Calculated properties

transition-state theory on ωB97M-V//r2SCAN+rVV10 with a CCSD(T) cluster correction predicts that the etch step (*O)SiF3 + HF(g) + H2O(g) → *OH + H2O(g) + SiF4(g) (HF breaking the last Si-O back bond, with H2O as the proton's relay; once the site has reacted with 2 HF) on α-cristobalite SiO₂(101) with 4.9 ≡Si-OH per nm² (one OH per surface Si bearing it) (simulation cell with a 1.63 nm² cross-section parallel to the surface) (remark: r2SCAN+rVV10 missed its lab check on barriers; the products lie above the transition state; this method's largest rise lies between other states) has a log10 of the kinetic constant in s⁻¹ for going from an intermediate over the transition state at 25 °C of -0.8, a log10 of the kinetic constant in s⁻¹ for going from an intermediate over the transition state at 250 °C of 5.0 and a log10 of the kinetic constant in s⁻¹ for going from an intermediate over the transition state at 600 °C of 8.1.